First-principles data

The reaction Hf(NEtMe)4 → Hf(NEtMe)3* + NEtMe* (Hf(NEtMe)4 = tetrakis(ethylmethylamido)hafnium) on clean W(110) (1.13 nm² cell, gas at 10 Pa) was studied in transition-state theory on optB88-vdW//r2SCAN+rVV10 (remark: r2SCAN+rVV10 missed its lab check on sticking probabilities; crowded by its periodic images; the product can fall back, so it assumes a further step that takes 1 s; with estimated vibrations), where its log10 of the net turnover frequency in s⁻¹ at 150 °C, neglecting competing reactions equals 2.5, its log10 of the net turnover frequency in s⁻¹ at 250 °C, neglecting competing reactions equals 2.0, its log10 of the net turnover frequency in s⁻¹ at 350 °C, neglecting competing reactions equals 1.6 and its log10 of the net turnover frequency in s⁻¹ at 450 °C, neglecting competing reactions equals 1.4.

The reaction O-H* + HfCp(NMe2)3 → O-Hf(C5H5)(NMe2)2* + HNMe2 (HfCp(NMe2)3 = (cyclopentadienyl)tris(dimethylamido)hafnium) at a full inhibitor layer of trimethoxy(propyl)silane (bound by Si(nPr)(OMe)3 + H* → SiC5H13O2* + CH4O; 2.5 per nm²) on amorphous HfO2 surface with an OH density of 6.7 nm⁻² (1.19 nm² cell, gas at 10 Pa) was studied in transition-state theory on ωB97M-V//r2SCAN+rVV10 (remark: not checked against measurements; from a constrained structure, not a true saddle; one patch of a glass that a learned potential made; the final products' energy is unknown; with estimated vibrations), where its log10 of the net turnover frequency in s⁻¹ at 150 °C, neglecting competing reactions equals -45.8, its log10 of the net turnover frequency in s⁻¹ at 250 °C, neglecting competing reactions equals -38.4 and its log10 of the net turnover frequency in s⁻¹ at 350 °C, neglecting competing reactions equals -33.4.

The reaction pyrrole → NC4H4* + H* (by N-H scission, opening one of the surface's Si-O bonds) on amorphous SiO2 with 4.1 OH per nm² (1.45 nm² cell, gas at 10 Pa) was studied in transition-state theory on HSE06-D3(BJ)//r2SCAN+rVV10 (remark: r2SCAN+rVV10 missed its lab check on sticking probabilities; one patch of a glass that a learned potential made; the adsorbed and transition states count from slightly different forms of the surface; the product can fall back, so it assumes a further step that takes 1 s; the slab has a lower form; with estimated vibrations), where its log10 of the net turnover frequency in s⁻¹ at 150 °C, neglecting competing reactions equals -15.5, its log10 of the net turnover frequency in s⁻¹ at 250 °C, neglecting competing reactions equals -13.4, its log10 of the net turnover frequency in s⁻¹ at 350 °C, neglecting competing reactions equals -13.4 and its log10 of the net turnover frequency in s⁻¹ at 450 °C, neglecting competing reactions equals -13.4.

Within transition-state theory on r2SCAN+rVV10, the reaction Hf(NMe2)4 → Hf(NMe2)3* + NMe2* (Hf(NMe2)4 = tetrakis(dimethylamido)hafnium) at a full inhibitor layer of hexanethiol (bound by HexSH → C6H13S* + ½ H2; 5.7 per nm²), less one molecule per cell, on clean Ru(0001) (1.57 nm² cell, gas at 10 Pa) (remark: not checked against measurements; a structure isn't fully relaxed; from a constrained structure, not a true saddle; the final products' energy is unknown; with estimated vibrations) is found to have a log10 of the net turnover frequency in s⁻¹ at 150 °C, neglecting competing reactions of -74.4, a log10 of the net turnover frequency in s⁻¹ at 250 °C, neglecting competing reactions of -61.5 and a log10 of the net turnover frequency in s⁻¹ at 350 °C, neglecting competing reactions of -52.7.